Simulation summary

r2SCAN+U gives PbRhPuO6 (#163) a Pb 6s PDOS per atom integrated over occupied states of 1.8, a mean energy of the filled lead 6s states measured from the valence band edge of -5.68 eV, a Pb 6p PDOS per atom integrated over occupied states of 0.8, a mean energy of the filled lead 6p states measured from the valence band edge of -4.01 eV, a Rh 4d PDOS per atom integrated over occupied states of 7.1 and a mean energy of the filled rhodium 4d states measured from the valence band edge of -2.74 eV.
r²SCAN predicts that double perovskite Ba2HoRuO6 has a Ba 5p PDOS per atom integrated over occupied states of 5.9, a mean energy of the filled barium 5p states measured from the valence band edge of -11.34 eV, a Ho 5d PDOS per atom integrated over occupied states of 1.4, a mean energy of the filled holmium 5d states measured from the valence band edge of -3.26 eV, a Ru 4d PDOS per atom integrated over occupied states of 5.5 and a mean energy of the filled ruthenium 4d states measured from the valence band edge of -4.21 eV.
r²SCAN gives SrY4Ag5 (#123) an Y 4d PDOS per atom integrated over occupied states of 2.2, an occupied Y 4d band center relative to the Fermi level of -1.86 eV, an Ag 4d PDOS per atom integrated over occupied states of 9.8 and an occupied Ag 4d band center relative to the Fermi level of -5.16 eV.
r²SCAN predicts that Sc6Bi3As2Te (#12) has an As 4s PDOS per atom integrated over occupied states of 1.6, an occupied As 4s band center relative to the Fermi level of -11.28 eV, an As 4p PDOS per atom integrated over occupied states of 4.1, an occupied As 4p band center relative to the Fermi level of -3.24 eV, a Te 5s PDOS per atom integrated over occupied states of 1.7 and an occupied Te 5s band center relative to the Fermi level of -12.67 eV.
r²SCAN predicts that UMn4Al8 (#139) has an Al 3p PDOS per atom integrated over occupied states of 2.2 and an occupied Al 3p band center relative to the Fermi level of -3.54 eV.
r²SCAN gives Zr2Ni2Sn (#127) a Zr 4d PDOS per atom integrated over occupied states of 3.2, an occupied Zr 4d band center relative to the Fermi level of -2.51 eV, a Ni 3d PDOS per atom integrated over occupied states of 8.8, an occupied Ni 3d band center relative to the Fermi level of -2.28 eV, a Sn 5s PDOS per atom integrated over occupied states of 1.3 and an occupied Sn 5s band center relative to the Fermi level of -8.37 eV.
r²SCAN gives Hf3Pt12Al (#123) a Hf 5d PDOS per atom integrated over occupied states of 2.9, an occupied Hf 5d band center relative to the Fermi level of -4.06 eV, a Pt 5d PDOS per atom integrated over occupied states of 9.0, an occupied Pt 5d band center relative to the Fermi level of -3.76 eV, an Al 3p PDOS per atom integrated over occupied states of 2.1 and an occupied Al 3p band center relative to the Fermi level of -5.04 eV.
r²SCAN predicts that Zn2Ga2Sn (#139) has a Sn 5s PDOS per atom integrated over occupied states of 1.6, an occupied Sn 5s band center relative to the Fermi level of -6.26 eV, a Sn 5p PDOS per atom integrated over occupied states of 2.1 and an occupied Sn 5p band center relative to the Fermi level of -3.63 eV.
r²SCAN gives Sc8GeP3Se4 (R-3m) a P 3p PDOS per atom integrated over occupied states of 4.1, an occupied P 3p band center relative to the Fermi level of -3.51 eV, a Se 4p PDOS per atom integrated over occupied states of 4.8 and an occupied Se 4p band center relative to the Fermi level of -4.65 eV.
r²SCAN gives Hf4Zr4In3 (#71) an In 5p PDOS per atom integrated over occupied states of 2.4 and an occupied In 5p band center relative to the Fermi level of -2.45 eV.
r²SCAN gives Cs2RbHg2F7 (I4/mmm) a Cs 5p PDOS per atom integrated over occupied states of 5.9, a mean energy of the filled cesium 5p states measured from the valence band edge of -6.52 eV, a Rb 4p PDOS per atom integrated over occupied states of 6.0, a mean energy of the filled rubidium 4p states measured from the valence band edge of -8.79 eV, a Hg 5d PDOS per atom integrated over occupied states of 9.9 and a mean energy of the filled mercury 5d states measured from the valence band edge of -4.33 eV.
r2SCAN+rVV10 gives In3Te4 (R-3m) an In 5s PDOS per atom integrated over occupied states of 1.2, an occupied In 5s band center relative to the Fermi level of -5.63 eV, an In 5p PDOS per atom integrated over occupied states of 1.7, a Te 5s PDOS per atom integrated over occupied states of 1.7, an occupied Te 5s band center relative to the Fermi level of -11.21 eV and a Te 5p PDOS per atom integrated over occupied states of 4.3.
r²SCAN predicts that GaSnTaO6 (#163) has a Sn 5p PDOS per atom integrated over occupied states of 0.9, a mean energy of the filled tin 5p states measured from the valence band edge of -4.09 eV, a Ta 5d PDOS per atom integrated over occupied states of 2.3, a mean energy of the filled tantalum 5d states measured from the valence band edge of -3.71 eV, an O 2p PDOS per atom integrated over occupied states of 4.9 and a mean energy of the filled oxygen 2p states measured from the valence band edge of -2.32 eV.
r²SCAN predicts that La2InAl2 (#127) has an In 5p PDOS per atom integrated over occupied states of 2.2, an occupied In 5p band center relative to the Fermi level of -2.01 eV, an Al 3p PDOS per atom integrated over occupied states of 2.1 and an occupied Al 3p band center relative to the Fermi level of -1.90 eV.
r²SCAN gives LaFe2Ga3 (#63) a La 5d PDOS per atom integrated over occupied states of 2.2, an occupied La 5d band center relative to the Fermi level of -2.41 eV, a La 4f PDOS per atom integrated over occupied states of 0.2, an occupied La 4f band center relative to the Fermi level of -1.61 eV, a Fe 3d PDOS per atom integrated over occupied states of 6.7 and an occupied Fe 3d band center relative to the Fermi level of -2.52 eV.
r²SCAN gives Ni2CuAl (Fm-3m) a Ni 3d PDOS per atom integrated over occupied states of 9.0, an occupied Ni 3d band center relative to the Fermi level of -2.09 eV, a Cu 3d PDOS per atom integrated over occupied states of 9.7, an occupied Cu 3d band center relative to the Fermi level of -3.19 eV, an Al 3p PDOS per atom integrated over occupied states of 2.6 and an occupied Al 3p band center relative to the Fermi level of -4.15 eV.